Computed values

At the r2SCAN+rVV10 level, Ga-Gd co-doped h-BN-like AlN (8.33% Ga, 8.33% Gd of cation sites), constrained to be planar (0 GPa, Al40Ga4Gd4N48 quasirandom supercell, single configuration) shows an effective coordination number of Al of 4.4, a mean bond length of Al of 1.951 Å, an effective coordination number of Ga of 4.6, a mean bond length of Ga of 2.014 Å, an effective coordination number of Gd of 4.8 and a mean bond length of Gd of 2.225 Å. At the LAK on r2SCAN geometries level, an O atom (bonded to 2 In and 1 Ga at 1.85 to 2.14 Å) (the higher in coupling of 2 such) in amorphous In-Ga-O with In:Ga = 2:1 (no defects, quench #4) (remark: such values missed their lab check; a learned potential made the glass) shows a quadrupole coupling C_Q of ¹⁷O of 4.45 MHz. According to ωB97M-V/C-PCM//B3LYP-D4, hydrolytic Si–Si scission of SiF3-Si(GeH3)3, a cluster model for SiGe, in water (microsolvated by 3 additional waters, in pure water, associative channel, not the lowest located) (remark: this method missed its lab check) has a Gibbs energy barrier at 25 °C (largest rise from the reactants or any minimum reached first) of 90.4 kJ/mol. According to r2SCAN+rVV10//rev-vdW-DF2, the reaction Ir(MeCp)(cod)* → Ir(cod)* + (MeCp)* on Ir(111) precovered with 5.6 CO per nm² (1.61 nm² cell, cod: 1,5-cyclooctadiene) (remark: the same calculation in rev-vdW-DF2 missed its lab check on clean surfaces' barriers; DFT didn't follow the whole path) has an activation barrier from the adsorbed reactant of 1.24 eV and an energy of the transition state relative to the gas-phase reactant of -0.19 eV. At the rev-vdW-DF2 level, the band of the In-N stretch of N bonded to two C and In (mixed with the skeletal bend at N bonded to two C and In; one mode per cell) at the reacting site after the step SiMe3(NMe2) → SiMe3* + NMe2* on bare InP(110) (1.5 nm² cell) (remark: the product may have lower forms) shows a mean length of the stretching bonds of 2.104 Å. At the r2SCAN+rVV10 level, one Sr atom on free-standing monolayer 1T-HfS2 with two S vacancies, one in each face and as close as they can be (where it lands) (remark: this method missed its lab check) shows a distance from the sheet's mid-plane of 2.90 Å. At the HSE06+D3(BJ) level, W_Hf near the amorphous HfO2/WSe2 monolayer heterointerface (distance to interface 1 = 3.4 Å, in a-HfO2, O coordination number 6) (remark: one site in one model; this method missed its lab check) shows an effective correlation energy U (charge +1) of 0.67 eV, an effective correlation energy U (charge 0) of 0.79 eV and an effective correlation energy U (charge -1) of 0.56 eV. At the r2SCAN level, a Zn atom (bonded to 4 O; 3.67 Å from the defect) at an O vacancy holding one H (charge +1; as H on metal; the missing O was bonded to 2 In and 1 Ga; nearest metals Ga at 2.0 Å, In at 2.3 Å, In at 2.7 Å, Zn at 3.7 Å and Ga at 3.8 Å) in amorphous In-Ga-Zn-O (In:Ga:Zn = 10:1:1) (remark: such values missed their lab check; a learned potential made the glass) shows a quadrupole coupling C_Q of ⁶⁷Zn of -25.4 MHz and a field-gradient asymmetry η of 0.55. At the DD-RSH-CAM level, a Sc dopant on a Zn site (ScZn) in ordered ZnSe0.25S0.75 [P-43m, no. 215] (alloy with an ordered atomic arrangement) (remark: a lower state may be missing; a further charge may be stable; this method missed its lab check) shows a highest stable charge of 1 e and a lowest stable charge of -1 e. According to rev-vdW-DF2//r2SCAN+rVV10, the reaction SiCl4 → SiCl3* + Cl* (dissociative adsorption) on bare Ta(110) (1.23 nm² cell) (remark: r2SCAN+rVV10 missed its lab check on barriers; other bonds change too) has a reverse barrier of 6.21 eV. According to r2SCAN, the Cd–Mg complex (CdGa–MgGa) in 3C-GaP (most stable geometry for each charge state) (remark: not checked against measurements) has a relaxation volume (charge 0) of 16.0 Å³, a slope of the formation energy with tensile biaxial strain in the (001) plane (charge 0, minimum over orientations) of -132 meV/%, a slope of the formation energy with tensile biaxial strain in the (001) plane (charge 0, maximum over orientations) of -38 meV/%, a slope of the formation energy with tensile strain under uniaxial stress along [110] (charge 0, minimum over orientations) of -94 meV/% and a slope of the formation energy with tensile strain under uniaxial stress along [110] (charge 0, maximum over orientations) of 57 meV/%. According to r2SCAN ΔSCF, a Ga atom (with a share of the trapped electrons; neighbours O at 1.88, 1.90 and 1.95 Å; nearest metal In at 2.70 Å; 4.09 Å from the defect) at interstitial H (charge -1; as a hydroxyl; nearest metals Ga at 2.3 Å, Ga at 2.5 Å, In at 2.6 Å, Ga at 2.6 Å and In at 2.9 Å) in amorphous In-Ga-O with In:Ga = 1:1 (remark: not checked against measurements; a learned potential made the glass; metals trap two of the electrons, and in HSE06 such forms are almost never as stable as charge +1; includes a lasting rearrangement of the glass; without the cell's charged background, about 0.2 eV higher per unit of positive charge) has a core-level Ga 2p binding-energy shift (relative to its element's mean in the defect-free film) of -0.18 eV. At the rev-vdW-DF2//r2SCAN+rVV10 level, atomic N on the bare surface of amorphous Al2O3 (0.90 adsorbates per nm²) (remark: not checked against measurements; one small patch, and a learned potential made the glass) shows an adsorption energy (negative if bound) of -1.50 eV and an adsorption energy (against half a free N2 molecule) of 3.66 eV. At the LAK on r2SCAN geometries level, a Zn atom (neighbours O at 1.93, 2.07 and 2.17 Å; H at 1.59 Å; nearest metal Ga at 2.72 Å; 1.59 Å from the defect) at an O vacancy with one H 2.3 Å away (charge 0; as H on metal; the missing O was bonded to 1 Ga and 2 Zn; the metals nearest to the vacant site are Ga at 1.7 Å, Zn at 1.8 Å, Zn at 2.2 Å, Zn at 2.6 Å and Ga at 3.2 Å) in amorphous In-Ga-Zn oxide (In:Ga:Zn = 1:3:6) (remark: a learned potential made the glass; this form is never the stable one in HSE06) shows a net s spin on the atom (in its PAW sphere) of -0.008 electrons, a net p spin on the atom (in its PAW sphere) of 0.016 electrons and a net d spin on the atom (in its PAW sphere) of 0.030 electrons. According to transition-state theory on HSE06-D3(BJ)//r2SCAN+rVV10 with a ωB97M-V cluster correction, the etch step (*Ge)2(*GeH)Ge(OH) + HCl(g) → (*Ge)2GeCl(OH) + *GeH2 (HCl breaking the Ge-Ge dimer bond) on Ge(100)-(2×1), with one OH and one H on each dimer, and every OH on the same side of the row (at the Ge that starts bonded to O at 1.80, Ge at 2.44, Ge at 2.45 and Ge at 2.51 Å, whose 2.51 Å bond breaks, 1.28 nm² cell) (remark: r2SCAN+rVV10 missed its lab check on barriers; a higher saddle may lie on the way; a lower path may exist) has a log10 of the rate of crossing the barrier in s⁻¹ (from the gas at 1 Torr, per free site, 25 °C) of -17.0, a log10 of the rate of crossing the barrier in s⁻¹ (from the gas at 1 Torr, per free site, 250 °C) of -8.6 and a log10 of the rate of crossing the barrier in s⁻¹ (from the gas at 1 Torr, per free site, 600 °C) of -4.0. According to optB88-vdW//rev-vdW-DF2, the reaction Rh(MeCp)(chd)(g) + 12 H2O(g) → Rh(s) + C6H6(g) + 6 CO2(g) + 33/2 H2(g) (chd: 1,3-cyclohexadiene) (remark: this method missed its lab check, putting depositions too far uphill) has an electronic reaction energy of 4.41 eV, a reaction free energy with each gas at 1 bar (200 °C) of -3.99 eV, a reaction free energy with each gas at 1 bar (300 °C) of -5.13 eV and a reaction free energy with each gas at 1 bar (400 °C) of -6.32 eV. According to r2SCAN, W in place of Ni at the NiAl(110)/Ta(110) (bcc) coincidence interface (most open Ni site, substitutional, solute density 1 per 0.70 nm², matching ratio 2:3 surface cells, θ = 0°, Ta strain of 0.1% and 0.1%) (remark: not checked against measurements; an idealized interface, with no sites tried inside the Ta) has a segregation energy from a substitutional site in bulk NiAl (negative if bound) of -0.86 eV. At the HSE06 ΔSCF on r2SCAN+rVV10 geometries level, a surface Hf atom (bonded to 6 O, and to O of the adsorbate; 1.2 Å below the adsorbate-free surface's top heavy atom) beside intact adsorbed CoCp(CO)2 on bare m-HfO2(001) surface (adsorbate coverage of 0.95 per nm²) (remark: its lab check passed, but had no case like this; the surface is metastable, as it has a lower form; its calibration, in a metal, may not carry over; a bond of the surface opens; less sure, as electrons probably drifted into a level that the hole pulls down; less sure for a transition metal in a compound) shows a core-level Hf 4f7/2 binding energy (from the vacuum level of the adsorbate-free surface, calibrated to one measured line) of 22.00 eV. At the r2SCAN-D4//ωB97X-D3(BJ) level, the gas-phase ion-pair formation e⁻ + ScH(NEtMe)2 → ScH(NEtMe)⁻ (rearranged) + NEtMe⁺ (rearranged) + e⁻ (remark: not checked against measurements) shows a thermochemical threshold energy at 0 K of 8.36 eV. At the r2SCAN level, a Ti interstitial (Ti_{i}) in luzonite Ga0.75Al0.25As (alloy with an ordered atomic arrangement) (remark: the spin is unsure; a lower state may be missing) shows a unpaired electrons (charge +2) of 2, a unpaired electrons (charge +1) of 3, a local moment on the Ti atom (charge +2, in its PAW sphere) of 1.41 μB and a local moment on the Ti atom (charge +1, in its PAW sphere) of 1.78 μB. According to r2SCAN, B diffusion along the coincidence interface of Mo(110) with β-Si3N4(0001) (matched at 15:2 surface cells, rotated by 19.5°, Si3N4 strained by 3.6% and 1.5%) (remark: this method missed its lab check; an idealized interface; some host atoms leave their sites in the lowest form) has an energy of the interstitial B above the most stable state of B there of 0.00 eV. At the HSE06 ΔSCF on r2SCAN+rVV10 geometries level, a surface In atom (bonded to 5 O, and to O of the adsorbate; 1.4 Å below the adsorbate-free surface's top heavy atom; one of 2 alike) beside the adsorbed product of the step OH* + CF3COOH → O2CCF3* + H2O on hydroxylated (111) surface of bixbyite-type In2O3 with a bridging OH coverage of 3.4 nm⁻² (adsorbate coverage of 0.56 per nm²) (remark: its lab check passed, but had no case like this; its calibration, in a metal, may not carry over; the product may have lower forms) shows a core-level In 3d5/2 binding energy (from the vacuum level of the adsorbate-free surface, calibrated to one measured line) of 448.47 eV. At the HSE06 level, O_i near the a-HfO2/a-SiO2 interface (within amorphous HfO2, 3.4 Å off interface 2, attached to 2 O in charge state q = +2, to 4 Hf in charge state q = -2) (remark: one site in one model; a metastable level; includes a wider rearrangement of the stack; the defect moves or rebonds away from this site; this method missed its lab check) shows a transition level above valence band of amorphous HfO2 (-1/-2) of 1.60 eV, a transition level below conduction band of amorphous HfO2 (-1/-2) of 3.96 eV, a transition level above valence band of amorphous SiO2 (-1/-2) of 2.12 eV and a transition level below conduction band of amorphous SiO2 (-1/-2) of 5.35 eV. According to r2SCAN+rVV10, a C atom (in C5H7O2; bonded to O and 2 C; one of 2 alike) of reacted acetylacetone (enol) (split into C5H7O2 (on Zn) and H (on O)) on ZnO(10-10) (wurtzite), fluorinated, 11.9 F per square nanometre (adsorbate coverage of 0.75 per nm²) (remark: the surface is metastable, as it has a lower form; other products may be lower) has a bond length C-O of 1.29 Å, a shortest bond length C-C of 1.39 Å, a longest bond length C-C of 1.49 Å and a height above the adsorbate-free surface's top heavy atom of 1.1 Å. According to DD-PBE0 on HSE06 geometries, the Ca–Li complex (CaGa–LiGa) in wurtzite GaN (charge -2, spin 1/2, about Cs symmetry, nucleus: Ga with 4 N at 1.90 to 1.96 Å, 1.9 Å from the atom with the most spin, mean of 2 alike) (remark: the isotropic part lacks core polarization) has an isotropic ⁶⁹Ga hyperfine coupling a of -99.9 MHz and an axial ⁶⁹Ga hyperfine coupling b (A∥ = a + 2b) of -1.42 MHz. At the HSE06 level, Hf on Zr's site next to Ta on Zr's site in monoclinic ZrO2 [P21/c] (charge 0, spin 1/2, about C1 symmetry, nucleus: Hf with 7 O at 2.05 to 2.26 Å, part of the defect, 3.45 Å from the atom with the most spin) shows a net spin on the atom (in its Voronoi cell) of 0.000 electrons. According to rev-vdW-DF2//r2SCAN+rVV10, the reaction Sn(PEt3)* + 4 F* → Sn vacancy + SnF4(PEt3)(g) at a top Sn atom (originally bonded to 6 F) on SnF4(001) slab (periodic surface cell, 1.65 nm² in area) (remark: not checked against measurements; a state may be metastable) has a desorption energy of the etch product of 4.51 eV. At the PBEsol ΔSCF on r2SCAN+rVV10 geometries level, a surface O atom (bonded to H and Si, and to In of the adsorbate; 0.1 Å above the adsorbate-free surface's top heavy atom) beside intact adsorbed InMe2(OiPr) on low-cristobalite SiO2 (101) facet terminated by single silanols at 4.9/nm² (adsorbate coverage of 0.61 per nm²) (remark: its lab check passed, but had no case like this; at best metastable, as a reacted form is lower) shows a core-level O 1s binding energy (from the vacuum level of the adsorbate-free surface, calibrated to one measured line) of 539.15 eV and a core-level O 1s binding-energy shift (relative to the substrate's own line) of 1.21 eV. At the rev-vdW-DF2 level, Ru(CH2CHCH2)2(cod) adsorbed on Ru(0001) precovered with 7.5 CO per nm² (1.59 nm² cell, cod: 1,5-cyclooctadiene) shows a net Bader charge on the adsorbate of 0.44 e, a work function change on adsorption of -1.39 eV and a highest harmonic wavenumber of the adsorbate of 3136 cm-1. At the LC-ωPBE-D3(BJ)/SMD//B3LYP-D4 with no outer waters level, the aqueous equilibrium [Y(SO4)(H2O)7]⁺ + SO4²⁻ ⇌ [Y(SO4)2(H2O)7]⁻ (ligand, in any protonation state: sulfate) (remark: the same calculation in ωB97M-V/SMD missed its lab check; the method's mean absolute error on like measurements is 10.4 log units) shows a log10 of the binding constant at 25 °C of 4.4. According to BEEF-vdW on rescaled rev-vdW-DF2 geometries, an interstitial F atom beneath the PtSi(011) surface with Si termination (lattice axes b < a < c, F coverage 5.1 nm⁻² (4 atoms per cell), most weakly bound adatom in its most stable site between 2.37 and 4.73 Å deep, other adatoms remaining on the surface) (remark: the same calculation in rev-vdW-DF2 missed its lab check on pure metals) has an energy relative to F on the surface of 3.82 eV. According to r2SCAN, the N–Sb complex (NO–SbSn) in tetragonal rutile SnO2 (most stable geometry for each charge state) (remark: the supercell may bias an open shell's anisotropy; not checked against measurements) has a slope of the formation energy with tensile biaxial strain in the (001) plane (charge +1, Fermi level at the valence band top) of 5 meV/% and a slope of the formation energy with tensile strain under uniaxial stress along [100] (charge +1, Fermi level at the valence band top) of 1 meV/%.